We ran r2SCAN meta-GGA on Ir6ZnGa5 in Immm and found that its energy of formation is -0.5 eV/atom.
We ran r2SCAN+rVV10 on Na3Sc3SnSe8 (sodium scandium tin selenide) in R-3m and found that its mean Bader basin volume (Na) is 9.3 Å³, its mean Bader basin volume (Sc) is 10.7 Å³, its mean Bader basin volume (Sn) is 16.7 Å³ and its mean Bader basin volume (Se) is 35.5 Å³.
We ran r2SCAN+rVV10 on C10H10CuN2O6P2 in P-1 and found that its net moment is 0.0 μB/atom.
When Y3RhIrPtZn3 in P-6 is calculated with r2SCAN meta-GGA, the wavelength (dip in reflectance) is 420 nm and the reflectance (dip in reflectance) is 50 %.
We ran r2SCAN meta-GGA on K2TiF6 in Fm-3m and found that its mean electron mass is 23.00 m_e.
We ran r2SCAN+rVV10 on Tl5PaS6 in C2/m and found that its colour CIELAB (L*) is 60, its colour CIELAB (a*) is 4, its colour CIELAB (b*) is -6 and its colour CIELAB (C*) is 7.
When intermetallic Pd3Pt3Cu2 in Pmmm is calculated with r2SCAN meta-GGA, the absorption of a small sphere in water (400 to 700 nm) is 14 μm²/μm³ and the absorption of a small sphere in water (700 to 1350 nm) is 2.8 μm²/μm³.
We ran r2SCAN meta-GGA on Y6Ge3AsS2 in C2/m (remark: metallic, and in good metals electrons carry most of the heat) and found that its bulk over shear modulus is 2.02, its longitudinal sound speed is 4.95 km/s, its transverse sound speed is 2.70 km/s, its mean sound speed is 3.01 km/s, its Debye temperature is 311 K and its minimum lattice thermal conductivity is 0.69 W/(m K).
We ran r2SCAN+rVV10 on La2RuSi in R3m and found that its magnetisation is 0.019 T and its spin polarisation at Fermi level is 23 %.
We ran r2SCAN meta-GGA on K2LiFeH6 (potassium lithium iron hydride) in P-3m1 and found that its mean electron mass is 6.40 m_e.
We ran r2SCAN+rVV10 on FrRbBr2 (francium rubidium bromide) in R-3m and found that its volume is 45 Å³/atom.
We ran r2SCAN meta-GGA on intermetallic La2Ni4GaSn3 in P-4m2 and found that its field gradient Vzz (La) is 3.56 ×10²¹ V/m², its field gradient's asymmetry (La) is 0.21, its quadrupole coupling size (La) is 17.7 MHz, its highest NQR line (La) is 3.78 MHz, its field gradient Vzz (Ga) is -3.90 ×10²¹ V/m² and its field gradient's asymmetry (Ga) is 0.00.
We ran r2SCAN meta-GGA on Sc2Pd9Zn in P4/mmm and found that its volume is 15 Å³/atom.
When Na4Cd3PuO8 (sodium cadmium plutonium oxide) in R-3m is calculated with r2SCAN meta-GGA, the mean electron mass is 8.30 m_e.
When intermetallic PdPt4Ag4 in I4/mmm is calculated with r2SCAN meta-GGA, the mean Bader charge (Pd) is -0.06 e, the mean Bader charge (Pt) is -0.21 e and the mean Bader charge (Ag) is 0.22 e.
When CeCo5P3 (cerium cobalt phosphide) in Pnma is calculated with r2SCAN meta-GGA, the electrons per atom (filled shells, P 3p) is 3.6 and the band centre from the valence band top (filled shells, P 3p) is -5.29 eV.